Calculated properties

gaseous ZnMe(CH2SiMe3), name: methyl(trimethylsilylmethyl)zinc by r2SCAN-D4//ωB97X-D3(BJ) (remark: not checked against measurements; more diffuse functions might bind the anion more; the ion is at best metastable) -> EA_ad -0.24 eV, VDE (anion) 0.29 eV
an isolated pair of neutral N and Lu atoms, lowest electronic state found, spin-unrestricted by scalar-relativistic PBE0 (remark: unlike r2SCAN's) -> net number of unpaired electrons at 0.2 Å 2, net number of unpaired electrons at 0.25 Å 2, net number of unpaired electrons at 0.3 Å 2, net number of unpaired electrons at 0.35 Å 2, net number of unpaired electrons at 0.4 Å 2, net number of unpaired electrons at 0.45 Å 2
ZrF$_{4}$ in its bulk form (C2/c), etch reaction ZrF4(s) + TMEDA(g) → ZrF4(TMEDA)(g) (TMEDA = tetramethylethylenediamine) by ωB97M-V//r2SCAN+rVV10 (remark: only r2SCAN+rVV10 has a lab check's verdict) -> overall reaction energy per atom removed 0.55 eV
α-cristobalite SiO2(101) with 4.9 single silanols per nm², reaction O-Hf(OMe)3* + H2O + H2O → O-Hf(OH)(OMe)2* + MeOH + H2O (co-reactant's ligand exchange; following O-H* + Hf(OMe)4 → O-Hf(OMe)3* + MeOH; the grafted Hf is bonded to one O and one OH of the surface), 1.63 nm² cell by HSE06-D3(BJ)//r2SCAN+rVV10 (remark: r2SCAN+rVV10 missed its lab check on barriers; a lower path may exist) -> energy barrier measured from the adsorbed state 0.58 eV, E$_{TS}$ − E(separated reactants) -1.11 eV, backward barrier from the adsorbed products 0.24 eV, energetic span δE, max(E$_{j}$ − E$_{i}$) with state j after state i, desorption included 1.72 eV
the gas-phase dissociative electron attachment e⁻ + SCl → S + Cl⁻ by r2SCAN-D4//ωB97X-D3(BJ) (remark: not checked against measurements) -> 0 K thermochemical threshold energy -0.49 eV
H_i in a-In-Ga-O (In:Ga = 1:1), 180-atom supercell, sample 6, E$_{F}$ at the CBM, referenced to ½H$_{2}$ by DD-PBE0 (remark: a learned potential made the glass; not checked against measurements; includes a lasting rearrangement of the glass) -> E$_{form}$ at the most stable site (OH beside 2 trapped e⁻, q = -1) -0.01 eV
one Mo interstitial in FSG (SiOF) with 7% F, q = 0, average of the lowest-energy sites of the cells by DD-PBE0 on r2SCAN geometries (remark: not checked against measurements; the glass is a bond-switching model; the glass settled further in some cells) -> incorporation energy relative to an isolated Mo atom -0.35 eV
Ta on Mo's site in free-standing monolayer 2H-MoSe2 by r2SCAN+rVV10+SOC (remark: such values missed their lab check) -> (−/0) defect level above the top of the valence band 0.40 eV, (−/0) defect level below the bottom of the conduction band 1.06 eV, ε(0/-1) vs. vacuum -5.08 eV